Computed values

hexagonal ordered Cd2PdGa0.5Al0.5 (No. 187), +2.4% biaxial strain parallel to (0001) | r2SCAN-L | N(E) within ~0.2 eV of EF 0.261 states/eV per atom | mean in-plane stress σ∥ (positive = tensile) 4.264 GPa